DFT results

r²SCAN run on MoPO5 in C2/c, No. 15, at 4 GPa finished: net spin moment = 0.14 μB/atom
LDA run on CrCu3 in Pmmn finished: net spin moment = 0.00 μB/atom
LDA run on Co2BiO6 in P-31m, No. 162 finished: net spin moment = 0.17 μB/atom
PBEsol run on Sr2RuZrO6 in P4/mmm, No. 123 finished: net spin moment = 0.18 μB/atom
LDA run on ScCo5 in P6/mmm, No. 191 finished: net spin moment = 1.01 μB/atom
DD-r2SCANH run on CrFCl2 in Immm, No. 71, +1% biaxial strain in the (001) plane finished: net spin moment = 0.75 μB/atom
rev-vdW-DF2 run on Mn2GeBr6 in P-31m, No. 162, P-31m order with 67% unlike pairs finished: net spin moment = 1.11 μB/atom
SOGGA run on TiTaMn4 in F-43m finished: net spin moment = 0.36 μB/atom
PBEsol run on HfVF6 in I4/mmm, No. 139 finished: net spin moment = 0.00 μB/atom
HSE06 run on Ba3Ni2O5 in Immm, No. 71 finished: net spin moment = 0.00 μB/atom
DD-RSH-CAM run on gamma-Ni2SiO4 finished: net spin moment = 0.57 μB/atom
HSEsol run on ScMnCl5 in C2/c, No. 15, spins up-down-up-down finished: net spin moment = 0.00 μB/atom
r²SCAN run on CuCoCl3I in P1 finished: net spin moment = 0.67 μB/atom
r²SCAN run on CoAg2Cu2 in I4/mmm, +1% biaxial strain in the (001) plane finished: net spin moment = 0.36 μB/atom
mBEEF run on TiCo4Ge3 in I4/mmm, No. 139 finished: net spin moment = 0.47 μB/atom
PBEsol run on Fe4NiGa2 in R-3m, No. 166, +1.5% biaxial strain in the (0001) plane, other dimensions held finished: net spin moment = 1.21 μB/atom
HSE06 run on Ta2VO6 in P42/mnm, +3% biaxial strain in the (001) plane (remark: not the ground state) finished: net spin moment = 0.33 μB/atom
LDA run on FeMnO3 in P21/m, No. 11, at 8 GPa finished: net spin moment = 1.40 μB/atom
PBEsol run on Co2NiAl in Fm-3m, +1.6% uniaxial strain along [111], other dimensions held finished: net spin moment = 0.60 μB/atom
r²SCAN run on CrAsS4 in C2/m, No. 12, started as C2/m (form 2) finished: net spin moment = 0.43 μB/atom
AM05 run on Hf2CrN in P63/mmc (remark: not the ground state) finished: net spin moment = 0.55 μB/atom
r2SCAN+SOC run on VSn2PtS8 in P-3m1, No. 164 finished: net spin moment = 0.08 μB/atom
r2SCAN+rVV10 run on Sr3Fe2O4Br2 in I4/mmm, No. 139, on the lattice of Sr3Fe2O4Cl2 finished: net spin moment = 0.68 μB/atom
PBEsol run on Ca2CoZnO2S2 in P3m1 finished: net spin moment = 0.34 μB/atom
PBEsol run on CrAs2 in Pnnm, spins up-up-down-down finished: net spin moment = 0.00 μB/atom
PBEsol run on FePt3 in P4/mmm, No. 123 (remark: not the ground state) finished: net spin moment = 0.87 μB/atom [experiment: FePt3 (disordered, Fm-3m): saturation moment per atom = 1 μB (disordered by plastic deformation, 24.9 at.% Fe)]
TASK run on GdAu2Pb in Fm-3m, No. 225 finished: net spin moment = 1.79 μB/atom
PBEsol+U run on GdCr2Ge2 in I4/mmm, No. 139, on the lattice of NpCr2Ge2 finished: net spin moment = 1.40 μB/atom
PBEsol run on Fe2Co7Pt3 in Cm, No. 8, -1% biaxial strain in the (001) plane finished: net spin moment = 1.50 μB/atom
HSE06 run on CsUCuSe3 in Cmcm, +1.5% biaxial strain in the (100) plane, other dimensions held finished: net spin moment = 0.33 μB/atom
LDA run on ScTiAg4 in P4/mmm finished: net spin moment = 0.07 μB/atom
r2SCAN+rVV10 run on Mn3WO6 in R-3 (remark: not the ground state) finished: net spin moment = 1.50 μB/atom